Computed values

[r²SCAN] C40 tungsten disilicide, uniaxially strained by +1.6% along [112̄0]: minimum optical phonon frequency ω_min at the Γ point (imaginary modes negative) = 156.6 cm⁻¹